Simulation summary

Formula, Symmetry, Case, Method, Net spin on the atom (in its Voronoi cell) [electrons]
monoclinic HfO2, P21/c, "Sr on Hf's site next to W on Hf's site, charge -2, spin 1, about C1 symmetry, nucleus: Hf with 7 O at 1.95 to 2.35 Å, 3.43 Å from the atom with the most spin", r²SCAN on HSE06 geometries, 0.019